Task: estimate the r2SCAN result for Fe on Al's site at the threading mixed (a+c) dislocation in AlN (P63mc) (Burgers vector 1/3⟨11-23⟩, line along [0001], glide plane (1-100), lowest core structure found, one defect per 10.0 Å of line).
Answer: nearest-neighbour distance of Fe in the bulk, charge state 0 1.96 Å, Löwdin partial charge of Fe in the bulk for the 0 charge state 1.58 e, Hirshfeld moment on the Fe atom in the bulk crystal (q = 0) 3.89 μ_B and relaxation volume in the bulk, charge state 0 2.6 Å^3

Task: estimate the r2SCAN result for iron on the silicon sublattice at the Si-core Lomer dislocation in silicon carbide (F-43m) (Burgers vector 1/2⟨110⟩, line along ⟨110⟩, glide plane (001), core structure: 5/7 ring, one defect per 12.3 Å of line) (remark: the crystal between the cell's cores is strongly sheared).
Answer: nearest-neighbor distance of Fe at the dislocation core, charge state -1 2.04 Å, Löwdin Q(Fe), core site, charge state -1 1.37 e, local magnetic moment of Fe at the dislocation core, charge state -1 (Hirshfeld partitioning) 3.77 μ_B, distance from the dislocation core center to the most stable site, q = -1 1.9 Å and excess Voronoi volume, in the undecorated dislocation core, of the lowest-energy site for defect charge -1 14.5 %